At the LDA level, the (101) surface of Y4ZnAl (space group P4/mmm, tetragonal) (10.1 Å thick) shows an electronic DOS in a window of about ±0.2 eV centered on the Fermi energy of 1.346 states/eV per atom.
According to SevenNet-0 (machine-learned potential), a mercury substitutional on gallium (13-fold site) in VCo2Ga3 (space group P4/mmm, tetragonal) (site fraction 1/12) has a ΔE_sub of 1.6 eV.
At the r2SCAN+rVV10 level, a neutral tantalum-on-molybdenum antisite defect in TaMoS3Se (space group P-3m1, trigonal) (relative to the pure elements, supercell of 36 atoms) shows an E_form of -0.9 eV.
At the HSEsol level, the (101) surface of tetragonal CaCl2 (10.4 Å thick) (remark: doubtful: it includes the strain energy of another functional's geometry) shows a surface formation energy of 0.3 J m-2.